DFT results

acidic hydrolysis of Si(SiH₃)₃–F (a cluster model for Si after halogen-based etching) at its Si–F bond by H₃O⁺ in water, 1 further explicit water, etchant at 1 mol/L, direct path with no adduct by DLPNO-CCSD(T)/CBS//B3LYP-D4 plus ωB97M-V/SMD solvation (remark: this method missed its lab check; with so few waters the separated reactants lie too high, so the etchant seems too reactive) -> ΔGRC relative to isolated reactants (T = 25 °C) 34.1 kJ mol⁻¹, product-complex free energy at 25 °C, referenced to the free reactants 79.3 kJ mol⁻¹
F-terminated Si(111) with one F per top-layer Si atom, etch step (*Si)3Si• + FNO(g) → (*Si)3SiF + NO(g) (the dangling bond taking F from FNO), 1.15 nm^2 surface supercell by RPBE//r2SCAN+rVV10 (remark: r2SCAN+rVV10 missed its lab check on barriers; no saddle was found; semilocal DFT tends to lower or remove radicals' barriers) -> highest overall barrier between any state and a later state, with the desorption step counted 0.00 eV
clean (111) facet of Cu, reaction RuCp2 → C10H9Ru* + H* (by C-H scission; RuCp2 = bis(cyclopentadienyl)ruthenium) at a full inhibitor layer of butanethiol (bound by BuSH → C4H9S* + ½ H2; 6.1 per nm²), less one molecule per cell,, simulation cell cross-section 1.48 nm² by r2SCAN+rVV10 -> Bader charge of the reacting Cu atom at the transition state 0.17 e, Bader charge of the reacting C atom at the transition state -0.29 e, Bader charge of the reacting H atom at the transition state -0.05 e
a-InGaZnO (In:Ga:Zn = 1:1:2), O atom (neighbours Ga at 1.87 Å (which has 4 O), Zn at 1.94 Å (4 O), In at 2.07 Å (3 O); 3.43 Å from the defect) at an O vacancy (charge +1; the missing O was bonded to 1 In, 1 Ga and 2 Zn; nearest metals In at 1.6 Å, Zn at 2.3 Å, Zn at 2.5 Å, Ga at 2.7 Å and Zn at 3.5 Å) by LAK on r2SCAN geometries (remark: not checked against measurements; a learned potential made the glass; this form is never the stable one in HSE06) -> isotropic hyperfine interaction constant of the ¹⁷O nucleus -28.8 MHz, smallest-magnitude principal value of the ¹⁷O hyperfine tensor -17.3 MHz, principal value of A(¹⁷O) with the second-largest magnitude -17.5 MHz, largest-magnitude principal component of the oxygen-17 hyperfine interaction -51.6 MHz
the gas-phase reaction ZnCl(NMe2) → ZnHCl + MeN=CH2 by transition-state theory on ωB97M(2)//PBE0-D3(BJ) (remark: not checked against measurements) -> log10(k∞/s⁻¹) at 200 °C -7.3, log10(k∞/s⁻¹) at 300 °C -3.6, log10(k∞/s⁻¹) at 400 °C -1.0
acetic acid adsorbed on bare Ru(0001), coverage 0.99 per nm², intact by RPA@PBEsol//r2SCAN+rVV10 (remark: this method missed its lab check) -> adsorption energy (negative if bound) -0.74 eV
gas-phase dissociation GaMe2(hfac) → GaMe(hfac) + CH3, hfac: hexafluoroacetylacetonato by ωB97M-V//ωB97X-D3(BJ) (remark: not checked against measurements) -> bond strength (BDE, 0 K) 3.01 eV
gas-phase dissociative ionization e⁻ + SiF3(OiPr) → SiF2(OiPr)⁺ + F + 2 e⁻ by ωB97M-V//ωB97X-D3(BJ) (remark: not checked against measurements) -> thermochemical reaction threshold ΔE(0 K) 14.51 eV